Simulation summary

At the r2SCAN+rVV10 on rescaled r2SCAN geometries level, F trapped at a vacancy of Ti in TiN in Fm-3m (remark: not checked against measurements) shows a common logarithm of the vacancy content per matrix atom that puts half of the F in F–vacancy complexes at 100 °C of -28.6, a common logarithm of the vacancy content per matrix atom that puts half of the F in F–vacancy complexes at 400 °C of -16.4 and a common logarithm of the vacancy content per matrix atom that puts half of the F in F–vacancy complexes at 800 °C of -10.8. According to RPBE//rev-vdW-DF2, the surface reaction Si₂Cl₆(ads) → 2 SiCl₃(ads) on the Si-terminated (210) face of TiSi (lattice parameters b < c < a) (remark: DFT didn't follow the whole path) has an apparent activation energy relative to the gas-phase reactant of 1.26 eV. At the GGA-PBEsol level, Ti at an interstitial site (Tiᵢ) in diamond cubic Si in Fd3̄m (defect charge +1, spin magnetic moment 3 μ_B) shows a Ti–Si distance to the 4 nearest Si neighbors of 2.47 Å, a harmonic titanium–silicon stretch constant for the 4 closest silicon atoms of 5.7 eV/Å², a Ti–Si distance (5th to 10th nearest Si atoms) of 2.75 Å and a Ti–Si stretching force constant for the 5th to 10th nearest Si atoms of 2.4 eV/Å². According to ωB97M-V//ωB97X-D3(BJ), gaseous SnEt2 (name: diethyltin) (remark: not checked against measurements) has a vertical IE of 7.71 eV, an adiabatic ionization energy (AIE) of 7.37 eV, an electron affinity at the fixed neutral geometry of 0.71 eV, an adiabatic electron affinity (AEA) of 0.80 eV and a first VDE of the corresponding monoanion of 0.85 eV. According to ωB97M-V//r2SCAN+rVV10, the reaction C2H2N3* + H2 → triazole + H* at a full inhibitor layer of 1,2,4-triazole (bound by triazole + OH* → C2H2N3* + H2O; 2.7 per nm²) on amorphous Al₂O₃ with 7.2×10¹⁴ OH/cm² (1.11 nm² of surface per supercell) (remark: r2SCAN+rVV10 missed its lab check on layers' densities and losses; one patch of a glass that a learned potential made; the slab has a lower form) has a ΔE‡ (from the adsorbed state) of 2.88 eV, an apparent activation energy relative to the separated reactants of 2.79 eV, a reaction energy from the separated reactants to the adsorbed products of 1.94 eV, a reaction energy between isolated reactants and isolated products of 2.83 eV and a desorption energy of the gaseous by-product of 0.89 eV. At the optB88-vdW//rev-vdW-DF2 level, the reaction CH3CH2CH* → CH3CH2C* + H* on Ni/Si-terminated NiSi(010) (axes b < a < c) (remark: the same calculation in rev-vdW-DF2 missed its lab check) shows an energy barrier for the surface reaction from the adsorbed initial state of 0.91 eV. According to PBE0-D3(BJ)//ωB97X-D3(BJ), the GeH₃ + F⁺ + 2e⁻ channel in the electron ionization of gas-phase GeH₃F (remark: not checked against measurements) has a 0 K thermochemical limit for the reaction of 22.62 eV. At the r2SCAN+rVV10 level, GeH4 adsorbed on α-cristobalite SiO2(101) with 4.9 Si-CH3 per nm² (coverage 0.61 per nm², intact) shows a substrate deformation energy E_def,sub of 0.02 eV, a ΔE_def of the adsorbate of 0.00 eV, an interaction term of the adsorption energy, with adsorbate and surface in their deformed geometries of -0.19 eV, a dispersion component of the adsorption energy from the nonlocal correlation functional of -0.14 eV, a ΔE_ZPE on adsorption of 0.03 eV and a highest harmonic vibrational frequency of the adsorbate of 2176 1/cm. According to r²SCAN, a Zn atom (bonded to 4 O; 2.79 Å from the defect) at interstitial H (charge -1; as a hydroxyl; nearest metals Zn at 2.6 Å, In at 2.7 Å, Ga at 2.7 Å, Zn at 2.8 Å and Ga at 2.9 Å) in low-density non-crystalline InGaZnO₄ (mass density 4.75 g/cm³) (remark: not checked against measurements; a learned potential made the glass; metals trap two of the electrons, and in HSE06 such forms are almost never as stable as charge +1; includes a lasting rearrangement of the glass; without the cell's charged background, about 0.2 eV higher per unit of positive charge; with the core hole its sign may differ) has a Zn 1s XPS binding energy shift (initial-state approximation) referenced to the mean of all Zn sites in the defect-free film of -0.62 eV and a Zn 1s BE shift (initial state only, same atom, defective minus pristine) of 0.00 eV. According to rev-vdW-DF2//r2SCAN+rVV10, the reaction Ru(cymene)(chd) → C16H21Ru* + H* (by C-H scission; Ru(cymene)(chd) = (1,3-cyclohexadiene)(p-cymene)ruthenium) at a full inhibitor layer of (dimethylamino)trimethylsilane (bound by SiMe3(NMe2) → SiC5H14N* + ½ H2; 1.9 per nm²) on bare Ru(0001) (1.57 nm² cell) (remark: not checked against measurements; the inhibitors move aside, over an unknown barrier) has an apparent activation energy relative to the separated reactants of 1.20 eV, a ΔE‡ (from the adsorbed state) of 1.71 eV, an E_TS(inhibited) − E_TS(uninhibited), each at its best site of 3.03 eV and a reaction energy from the separated reactants to the adsorbed products of 0.96 eV. According to HSE, a Si atom (bonded to 2 O at 1.56 to 1.61 Å, 1 H at 1.65 Å and 1 N at 1.66 Å; 3.0 Å from the defect's centre; 1.4 Å into the amorphous SiO2 from the interface at the Si face (0001) of 4H-SiC) at an O vacancy (charge +2; 2.0 Å into the amorphous SiO2 from the interface at the Si face (0001) of 4H-SiC) in a stack of N-incorporated SiO₂ on the polar surfaces of 4H-SiC (remark: one small model of the interface; atoms move off their sites) has a ground-state intrinsic atomic orbital charge q_IAO of Si of 1.64 e. According to transition-state theory with Eckart tunneling on ωB97M-V//ωB97X-D3(BJ), the gas-phase reaction HfCpCl3 + Si(NH2)4 → Hf(NHSi(NH2)3)CpCl2 + HCl (second reactant: a molecular model of an amino group; surface modeled: silicon nitride) (remark: not checked against measurements; the pair has a much lower bound form, so the molecule may stay on the site instead; another of the model's groups binds in the highest saddle, which may lie too low) has a log₁₀ reaction probability per collision (100 °C, high-pressure limit) of -7.2, a log₁₀ reaction probability per collision (200 °C, high-pressure limit) of -7.3, a log₁₀ reaction probability per collision (300 °C, high-pressure limit) of -7.4 and a log₁₀ reaction probability per collision (400 °C, high-pressure limit) of -7.4. According to HSE, Cu on Ga's site in CuAu-I ordered InGaAs2 in P-4m2 (an ordered alloy, in its lowest form at each charge) (remark: not checked against measurements) has a formation energy change ΔE_form at the VBM for defect charge -2 and a -1.5% hydrostatic change in cell volume of -25 meV, a formation energy change ΔE_form at the VBM for defect charge -2 and a +1.5% hydrostatic change in cell volume of 22 meV, a change in defect formation energy at -2% biaxial strain in the (001) plane for charge state -2, with the Fermi level at the VBM of -172 meV, a ΔE_form (-1% strain, uniaxial stress ∥ [100] of tetragonal cell, q = -2, E_F at VBM) of -116 meV and a ΔE_form (+1% strain, uniaxial stress ∥ [100] of tetragonal cell, q = -2, E_F at VBM) of -36 meV. At the HSE06-D3(BJ)//r2SCAN+rVV10 with a ωB97M-V cluster correction level, the etch step (*Si)2Ge(OH)2 + H2O(g) → (*Si)Ge(OH)3 + *SiH (H2O breaking the Ge-Si back bond; once the site has reacted with 1 H2O) on (100) surface of Si₀.₅Ge₀.₅ in the 2×1 reconstruction with one H at each end of every dimer (cleavage of the 2.41 Å bond of the Ge initially coordinated by O at 1.79 and 1.80 Å and Si at 2.40 and 2.41 Å, cell area 1.22 nm²) (remark: r2SCAN+rVV10 missed its lab check on barriers; one random arrangement of the alloy) shows an intrinsic activation barrier (referenced to the adsorbed reactants) of 1.74 eV, an E_TS (relative to separated reactants) of 1.29 eV and a reverse barrier of 1.36 eV. According to r2SCAN on r2SCAN+rVV10 geometries, the adsorbed product of the step O-H* + Si(nPr)Cl3 → O-Si(nPr)Cl2* + HCl on hydroxylated monoclinic HfO2(-111), with 2.3 terminal OH and 2.3 bridging OH per nm² (coverage 0.76 per nm²) (remark: the product may have lower forms) has a vacuum level (VL) shift due to the adsorbate, referenced to the adsorbate-free surface of 0.23 eV. According to r2SCAN-D4//ωB97X-D3(BJ), the electron-induced dipolar dissociation of gaseous InHFCl into F⁻ and InHCl⁺ (remark: not checked against measurements) has a 0 K thermochemical limit for the reaction of 8.94 eV.